First-principles data

| crystal | system | theory | remark | result |
|---|---|---|---|---|
| orthorhombic (Pca2_1) Hf₀.₅Zr₀.₅O₂(001) ferroelectric capacitor with Mo(110) electrodes at zero bias | 8 cation planes thick, ordered alloy, bcc Mo strained to fit the film, single domain, polarization counted from cubic fluorite, with Ge in place of all the outermost cations at its top interface, polarized away from the top interface | LDA on r2SCAN+rVV10 geometries | the same calculation in HSE06 missed its lab check; an interface reacted; the film became distorted at an interface | EC − EF at the interface that the polarisation points away from 2.36 eV; Schottky barrier for electrons ΦBn (P toward the contact) 1.18 eV; hole barrier Φh at the interface with negative bound polarization charge 1.66 eV; Φp (P pointing toward the interface) 2.83 eV |
| orthorhombic (Pca2_1) Hf₀.₅Zr₀.₅O₂(001) ferroelectric capacitor with W(110) electrodes at zero bias | 8 cation layers thick, ordered alloy, bcc W strained to match the film, abrupt interfaces, single domain, polarization relative to cubic fluorite, 1/2 extra F per outermost cation at the top interface, P pointing toward that interface | r2SCAN+rVV10 | the same calculation in HSE06 missed its lab check | Schottky barrier for electrons ΦBn (P toward the contact) 2.17 eV |